| Formula | Symmetry | Case | Method | Isotropic surface stress f (tensile positive) [N/m] |
|---|---|---|---|---|
| YSc3O | P2_1/c | (10-1) surface plane, Sc termination above YSc2O | r²SCAN | 1.6 |
| Zn2HfO4 | C2/m | (20-1) surface, ending in O over Zn | r²SCAN | -1.0 |
| ScNiSi3 | Cmmm | (131) surface plane, NiSi3 termination above 2 Sc | r²SCAN | 0.3 |
| AlZrSbO6 | P4_2nm | (100) surface plane, 3 O termination above AlZrSb | r²SCAN | 1.1 |
| ZrTa3C4 | I4/mmm | (100) surface, ending in ZrTa3C4 over ZrTa3C4 | r²SCAN | 3.9 |
| Ti6Ga2C | Fm-3m | (110) surface plane, half a layer of Ti termination above Ti2Ga2C | r²SCAN | 1.2 |
| La3InB | Pm-3m | (110) surface plane, half a layer of La termination above LaInB | r²SCAN | 0.8 |
| Sc6GeTe5 | C2/m | (131) surface plane, Sc termination above Sc4GeTe5 | r²SCAN | 1.8 |
| Ge2Te2S | Cmc2_1 | (010) surface plane, Te termination above Ge | r2SCAN+rVV10 | 0.2 |
| CsYbS2 | R-3m | (0001) surface plane, half a layer of Cs termination above S | r2SCAN+rVV10 | 0.3 |
| Co5Al4Si | P4/mmm | (001) surface plane, half a layer of Si termination above Co | r²SCAN | 2.0 |
| Y4GaCBi | Cmcm | (010) surface plane, Y termination above Y and Bi | r²SCAN | 0.5 |
| YCuP2 | P4/nmm | (112) surface, ending in P over Y | r²SCAN | 1.5 |
| Y3Pd2Si3 | Cmcm | (010) surface, ending in 2 Y over 2 Si | r²SCAN | 1.1 |
| CoFeO(PO4) | Pnma | (001) surface plane, 2 O termination above Fe | r2SCAN+U | 2.5 |
| β-LiAl | - | (100) surface plane, LiAl termination above LiAl | r²SCAN | 1.7 |
| Ca2PdGe3 | P6/mmm | (10-10) surface plane, half a layer of Ca termination above PdGe | r²SCAN | -0.6 |
| Sr2RhO4 | I4/mmm | (103) surface plane, half a layer of O termination above Sr | r²SCAN | -0.5 |
| Y3Ag2Au | P4/mmm | (100) surface plane, half a layer of Y termination above Ag2Au | r²SCAN | 0.6 |
| CuInS2 | Pna2_1 | (010) surface plane, S termination above CuIn | r²SCAN | 0.0 |
| Mn2CoSn3 | Cmmm | (010) surface plane, half a layer of CoSn termination above Sn | r²SCAN | 0.9 |
| TbRuB2 | Pnma | (100) surface plane, Ru termination above 2 B | r²SCAN | 0.3 |
| Pt2CuIn | P4/mmm | (111) surface plane, Pt2CuIn termination above Pt2CuIn | r²SCAN | 3.1 |
| MgPtAl | Pnma | (101) surface, ending in MgPt over Mg | r²SCAN | 1.0 |
| CaNi4Sn2 | I4/mcm | (110) surface, ending in half a plane of Ca over Sn | r²SCAN | 0.7 |
| La3Au3Sb4 | I-43d | (100) surface, ending in half a plane of La2Au2 over 2 Sb | r2SCAN+rVV10 | 1.0 |
| RhCuGa2 | Cmme | (110) surface plane, RhCuGa2 termination above RhCuGa2 | r²SCAN | 3.0 |
| BaMg4Ge3 | P4/mmm | (102) surface, ending in Mg over Ge | r²SCAN | 0.8 |
| La4PtTe2S | P2/m | (100) surface, ending in half a plane of TeS over La | r2SCAN+rVV10 | -0.3 |
| Cs3Au2Br11 | P21/c | (001) surface, ending in Br over Br and AuBr | r2SCAN+rVV10 | 0.2 |
| KAsF6 | R-3 | (10-11) surface plane, half a layer of K termination above F | r²SCAN | -0.3 |
| Ag2Zn2F7 | Fd-3m | (110) surface plane, half a layer of F termination above half a layer of AgZn, half a layer of F and AgZnF3 | r²SCAN | 1.4 |